Bi3SbTe6, nanosheet, +1.2% biaxial strain in its plane; GGA-PBEsol; electron affinity: 4.59 eV
TiSnF8, sheet, -1% biaxial strain in its plane; optB86b-vdW; electron affinity: 6.92 eV
SnPtS4, nanosheet, +1% biaxial strain in its plane; DFT-LDA; electron affinity: 5.19 eV
InOCl, sheet; r²SCAN; electron affinity: 4.66 eV
SnSSe, nanosheet; GGA-PBEsol (remark: doubtful); electron affinity: 5.09 eV
GeS, nanosheet; GGA-PBE; electron affinity: 3.34 eV
WTe2, nanosheet; HSE06@PBE; electron affinity: 3.11 eV
HfSSe, sheet; rSCAN (remark: doubtful); electron affinity: 4.99 eV